tetragonal MgZn3Te4 (space group I-42m, #121), gap: own, wavelength: 589, thickness: 500 / r²SCAN with independent particles and r²SCANh's gap, where absorption reaches 1 per μm / photon energy at α = 1 × 10⁴ cm⁻¹ 2.56 eV
monoclinic Sr2TiO(AsO4)2 (space group P2_1/c, #14) / DFT-HSE06 / mean atomic volume 13.2 Å3/atom